1. CsLaZr<sub>2</sub>O<sub>6</sub> (space group Amm2, No. 38): DFT (PBEsol) directional harmonic mean hole mass ⟨1/m<sub>h</sub>*⟩⁻¹ 1.387 m_e
2. tetragonal K<sub>2</sub>SnCl<sub>6</sub> (space group P4/mnc, No. 128), -3% uniaxial strain along [001]: r2SCAN meta-GGA (remark: doubtful) directional harmonic mean hole mass ⟨1/m<sub>h</sub>*⟩⁻¹ 1.470 m_e
3. MnCl<sub>2</sub> (space group C2/m, No. 12), +4.5% shear strain between [010] and [100]: rev-vdW-DF2 (remark: doubtful) directional harmonic mean hole mass ⟨1/m<sub>h</sub>*⟩⁻¹ 2.074 m_e
4. ScCu<sub>2</sub>InO<sub>4</sub> (space group C2/m, No. 12), +2% biaxial strain in the (010) plane: DFT (PBEsol) (remark: doubtful) directional harmonic mean hole mass ⟨1/m<sub>h</sub>*⟩⁻¹ 4.482 m_e
5. GaAl4P5 (space group R3m): DFT (PBE) directional harmonic mean hole mass ⟨1/m<sub>h</sub>*⟩⁻¹ 0.318 m_e
6. ScInGa<sub>2</sub>O<sub>6</sub> (space group R3, No. 146), at 6 GPa: DFT (PBEsol) (remark: doubtful) directional harmonic mean hole mass ⟨1/m<sub>h</sub>*⟩⁻¹ 2.872 m_e
7. AlBN<sub>2</sub> (space group R3m, No. 160), +1% biaxial strain in the (0001) plane: TPSS (remark: doubtful) directional harmonic mean hole mass ⟨1/m<sub>h</sub>*⟩⁻¹ 0.642 m_e
8. ordered Al<sub>0.25</sub>In<sub>0.5</sub>Ga<sub>0.25</sub>N (space group Cm, No. 8): TPSS directional harmonic mean hole mass ⟨1/m<sub>h</sub>*⟩⁻¹ 0.252 m_e
9. orthorhombic SiSe<sub>2</sub> (space group Ibam, No. 72), +1% biaxial strain in the (100) plane, other dimensions held: DFT-LDA directional harmonic mean hole mass ⟨1/m<sub>h</sub>*⟩⁻¹ 1.134 m_e, energy relative to the unstrained structure 1.095 meV per atom, direction-averaged in-plane stress σ<sub>ip</sub> (positive for tension) 0.654 GPa
10. Mg7SeTe6 (space group R-3m): DFT (PBE) directional harmonic mean hole mass ⟨1/m<sub>h</sub>*⟩⁻¹ 0.356 m_e
11. Al<sub>2</sub>InGa<sub>3</sub>N<sub>6</sub> (space group P31m, No. 157): DFT (PBE) directional harmonic mean hole mass ⟨1/m<sub>h</sub>*⟩⁻¹ 0.500 m_e
12. Cs2Tl2Br3Cl3 (space group Fmm2), +1.6% uniaxial strain along [010], other dimensions held: r2SCAN meta-GGA (remark: doubtful) directional harmonic mean hole mass ⟨1/m<sub>h</sub>*⟩⁻¹ 0.573 m_e
13. cubic BaTiO<sub>3</sub>, +1.5% uniaxial strain along [110]: DFT (PBEsol) directional harmonic mean hole mass ⟨1/m<sub>h</sub>*⟩⁻¹ 1.120 m_e, energy relative to the unstrained structure 2.374 meV per atom, uniaxial stress (tension positive) 4.261 GPa
14. Pb<sub>2</sub>Se<sub>2</sub>VO<sub>8</sub>Cl (space group P2<sub>1</sub>, No. 4), at 6 GPa: r2SCAN meta-GGA directional harmonic mean hole mass ⟨1/m<sub>h</sub>*⟩⁻¹ 3.896 m_e
15. Sc5Al2N7 (space group C2/m): DFT (PBE) (remark: doubtful: the gap is so narrow that the bands may be inverted) directional harmonic mean hole mass ⟨1/m<sub>h</sub>*⟩⁻¹ 0.400 m_e
16. In2GaAlO6 (space group R3), +0.8% biaxial strain in the (0001) plane: DFT (PBE) (remark: doubtful) directional harmonic mean hole mass ⟨1/m<sub>h</sub>*⟩⁻¹ 2.027 m_e
17. ordered Ba<sub>0.5</sub>Sr<sub>0.5</sub>HfO<sub>3</sub> (space group P4/mmm, No. 123), +2% uniaxial strain along [110]: DFT (PBE) (remark: doubtful: the cells may differ in a second way, such as a distortion that only some of them made, so their differences needn't come from the stated change) directional harmonic mean hole mass ⟨1/m<sub>h</sub>*⟩⁻¹ 1.295 m_e, energy relative to the unstrained structure 2.801 meV per atom, uniaxial stress (tension positive) 5.074 GPa
18. BaCaZr2O6 (space group Fm-3m): vdW-DF-cx (remark: doubtful) directional harmonic mean hole mass ⟨1/m<sub>h</sub>*⟩⁻¹ 1.221 m_e
19. InGa<sub>5</sub>P<sub>6</sub> (space group P3m1, No. 156): DFT (PBEsol) directional harmonic mean hole mass ⟨1/m<sub>h</sub>*⟩⁻¹ 0.305 m_e, modulus of rigidity (Hill average) 47.53 GPa, Hill Young's modulus E<sub>H</sub> 119.2 GPa, C<sub>11</sub> 148.7 GPa, C<sub>12</sub> 51.84 GPa
20. HfSi5N8 (space group Pm), +2.4% biaxial strain in the (001) plane: GFN1-xTB (tight binding) directional harmonic mean hole mass ⟨1/m<sub>h</sub>*⟩⁻¹ 2.316 m_e, energy relative to the unstrained structure 11.11 meV per atom, direction-averaged in-plane stress σ<sub>ip</sub> (positive for tension) 6.069 GPa
21. CdAs<sub>2</sub>O<sub>6</sub> (space group P-31m, No. 162): PBE+D3(BJ) (remark: doubtful) directional harmonic mean hole mass ⟨1/m<sub>h</sub>*⟩⁻¹ 2.690 m_e
22. ordered CdScAl<sub>0.5</sub>Ga<sub>0.5</sub>O<sub>4</sub> (space group Pm, No. 6), on the lattice of Mg2Sc2AlGaO8: DFT (PBEsol) (remark: doubtful) directional harmonic mean hole mass ⟨1/m<sub>h</sub>*⟩⁻¹ 2.551 m_e
23. Cs<sub>2</sub>LiGaH<sub>4</sub>F<sub>2</sub> (space group C2/m, No. 12), +1% uniaxial strain along [001]: GLLB-SC directional harmonic mean hole mass ⟨1/m<sub>h</sub>*⟩⁻¹ 1.421 m_e
24. PbCd<sub>5</sub>S<sub>3</sub>Se<sub>3</sub> (space group Cm, No. 8): r2SCAN meta-GGA (remark: doubtful) directional harmonic mean hole mass ⟨1/m<sub>h</sub>*⟩⁻¹ 0.852 m_e
25. KBaZrNbO<sub>6</sub> (space group F-43m, No. 216), +0.8% biaxial strain in the (001) plane: DFT-LDA directional harmonic mean hole mass ⟨1/m<sub>h</sub>*⟩⁻¹ 1.336 m_e, energy relative to the unstrained structure 2.220 meV per atom, direction-averaged in-plane stress σ<sub>ip</sub> (positive for tension) 3.333 GPa
26. AlN, 2D slab: DFT (PBEsol) directional harmonic mean hole mass ⟨1/m<sub>h</sub>*⟩⁻¹ 1.463 m_e
27. ZrO<sub>2</sub> (space group P4<sub>2</sub>/nmc, No. 137): GLLB-SC (remark: doubtful) directional harmonic mean hole mass ⟨1/m<sub>h</sub>*⟩⁻¹ 1.701 m_e
28. ScGaP<sub>2</sub>O<sub>8</sub> (space group P-4, No. 81), +2% biaxial strain in the (001) plane: r2SCAN meta-GGA (remark: doubtful) directional harmonic mean hole mass ⟨1/m<sub>h</sub>*⟩⁻¹ 5.297 m_e
29. Cd<sub>6</sub>Te<sub>5</sub>Se (space group P31m, No. 157), +2.4% biaxial strain in the (0001) plane: DFT (PBE) directional harmonic mean hole mass ⟨1/m<sub>h</sub>*⟩⁻¹ 0.139 m_e, energy relative to the unstrained structure 7.380 meV per atom, direction-averaged in-plane stress σ<sub>ip</sub> (positive for tension) 1.495 GPa
30. ordered InTe<sub>0.25</sub>Se<sub>0.5</sub>S<sub>0.25</sub>, 2D slab: r2SCAN meta-GGA directional harmonic mean hole mass ⟨1/m<sub>h</sub>*⟩⁻¹ 0.276 m_e
31. ordered Hg<sub>0.5</sub>Zn<sub>0.5</sub>S<sub>0.75</sub>Se<sub>0.25</sub> (space group P3m1, No. 156): r2SCAN meta-GGA directional harmonic mean hole mass ⟨1/m<sub>h</sub>*⟩⁻¹ 0.239 m_e, modulus of rigidity (Hill average) 21.02 GPa, Hill Young's modulus E<sub>H</sub> 56.76 GPa, C<sub>11</sub> 88.64 GPa, C<sub>12</sub> 48.64 GPa
32. NaSb (space group P2<sub>1</sub>/c, No. 14), -2.4% biaxial strain in the (100) plane: r²SCAN+rVV10 directional harmonic mean hole mass ⟨1/m<sub>h</sub>*⟩⁻¹ 0.742 m_e